Computed values

r²SCAN predicts that Ca5Ni2 intermetallic (C2/c, monoclinic) has a mean Bader charge (Ca) of 1.11 e and a mean Bader charge (Ni) of -2.78 e. r²SCAN gives ordered Sr0.5Ca0.5PtZn (P-3m1, trigonal) a mean Bader charge (Sr) of 1.42 e, a mean Bader charge (Ca) of 1.41 e, a mean Bader charge (Pt) of -1.49 e and a mean Bader charge (Zn) of 0.07 e.